Simulation summary

Crystal & System & Functional & Remark & Result \\
\hline
the reaction Ru(C6H6)(tmm)* → Ru(tmm)* + C6H6* on Ru(0001) precovered with 7.5 NH per nm² & 1.59 nm² cell, tmm: trimethylenemethane & harmonic transition-state theory on RPBE//rev-vdW-DF2 & the layer has a lower arrangement that the search missed; the path may rise further; only an estimate, as no saddle converged; may be too fast, as any rise to the separated fragments isn't counted; the reactant is unbound in this method, so this means little & log10 of the forward rate coefficient in s⁻¹ at 200 °C 3.6; log10 of the forward rate coefficient in s⁻¹ at 300 °C 5.2; log10 of the forward rate coefficient in s⁻¹ at 400 °C 6.3 \\
reaction MoH2(EtCp)2* + O* → MoH2(EtCp)* + cyclo[C(CH2CH3)(O)CHCHCHCH]* on Mo(110) & - & harmonic transition-state theory on optB88-vdW//rev-vdW-DF2 & the same calculation in rev-vdW-DF2 missed its lab check on barriers; an adsorbate's ring lies on the surface, and has nearly left its metal; the saddle is only one stage's, and another may be higher; the barrier may be too low, as DFT didn't follow the whole path; DFT didn't follow the whole path & common logarithm of the rate constant of the forward reaction in s⁻¹ per site, at 200 °C and unit coverages -8.7; common logarithm of the rate constant of the forward reaction in s⁻¹ per site, at 300 °C and unit coverages -5.0; common logarithm of the rate constant of the forward reaction in s⁻¹ per site, at 400 °C and unit coverages -2.4 \\
reaction Ni(acac)* + H* → Ni* + Hacac* on Ni/Si-terminated NiSi(010) (axes b < a < c) & Hacac: acetylacetone (enol), acac: acetylacetonate & harmonic transition-state theory on rev-vdW-DF2 & this method missed its lab check on barriers; the saddle is only one stage's, and another may be higher; DFT didn't follow the whole path & common logarithm of the rate constant of the forward reaction in s⁻¹ per site, at 200 °C and unit coverages 2.3; common logarithm of the rate constant of the forward reaction in s⁻¹ per site, at 300 °C and unit coverages 4.5; common logarithm of the rate constant of the forward reaction in s⁻¹ per site, at 400 °C and unit coverages 6.1; log10 k_b (s⁻¹ per site, unit coverages) at 300 °C 1.9 \\
the reaction CH3CH(CH3)NCCH3* → CH3C(CH3)NCCH3* + H* on Al/Cu-terminated θ-CuAl2(101) & - & harmonic transition-state theory on rev-vdW-DF2 & this method missed its lab check on barriers & log10 of the forward rate coefficient in s⁻¹ at 200 °C 0.3; log10 of the forward rate coefficient in s⁻¹ at 300 °C 2.5; log10 of the forward rate coefficient in s⁻¹ at 400 °C 4.0; log10 k_b (s⁻¹ per site, unit coverages) at 300 °C 7.8 \\
the reaction Al(CH3)3I* → Al(CH3)3* + I* on Al-terminated D023-ZrAl3(110) & - & harmonic transition-state theory on optB88-vdW//rev-vdW-DF2 & the same calculation in rev-vdW-DF2 missed its lab check on barriers; an adsorbate has partly split; only an estimate, as no saddle converged & log10 of the forward rate coefficient in s⁻¹ at 200 °C 11.7; log10 of the forward rate coefficient in s⁻¹ at 300 °C 11.9; log10 of the forward rate coefficient in s⁻¹ at 400 °C 12.1 \\
surface step SiH2Cl2* → SiH2Cl* + Cl* on the Ni termination of δ-Ni2Si(100) (cell axes b < a < c) covered beforehand with 5.7 CO per nm² & 1.05 nm² cell & harmonic transition-state theory on RPBE//rev-vdW-DF2 & the layer rearranges into a higher form than its reference, and a lower one may exist; an adsorbed state may be short-lived; the barrier may be too high, as the path starts above the reactants' lowest state; the saddle has no imaginary mode on a rigid slab; the barrier may be too low, as DFT didn't follow the whole path & log10 of the forward rate coefficient in s⁻¹ at 200 °C 0.3; log10 of the forward rate coefficient in s⁻¹ at 300 °C 2.4; log10 of the forward rate coefficient in s⁻¹ at 400 °C 4.0 \\
cleavage of NH3* into NH2* and H* on CsCl-structured RuSi(110) with Ru/Si termination and 10.3 preadsorbed Si per nm² & 0.97 nm² cell & harmonic transition-state theory on RPBE//rev-vdW-DF2 & - & log10 of the forward rate coefficient in s⁻¹ at 200 °C 11.1; log10 of the forward rate coefficient in s⁻¹ at 300 °C 11.4; log10 of the forward rate coefficient in s⁻¹ at 400 °C 11.6; log10 k_b (s⁻¹ per site, unit coverages) at 300 °C 6.3; log10 of the fraction of gas-phase collisions with the surface that lead to reaction at 300 °C -3.5 \\
the reaction NbBr5* → NbBr4* + Br* on Si-terminated NbSi2(10-12) precovered with 6.5 Br per nm² & 1.53 nm² cell & harmonic transition-state theory on r²SCAN+rVV10//rev-vdW-DF2 & the same calculation in rev-vdW-DF2 missed its lab check on clean surfaces' barriers; the surface itself rearranges; the barrier may be far too high, as the top wasn't joined to the reactant; no saddle, as the path falls straight to the products; may be too fast, as any rise to the separated fragments isn't counted & log10 of the forward rate coefficient in s⁻¹ at 200 °C 7.8; log10 of the forward rate coefficient in s⁻¹ at 300 °C 8.7; log10 of the forward rate coefficient in s⁻¹ at 400 °C 9.3 \\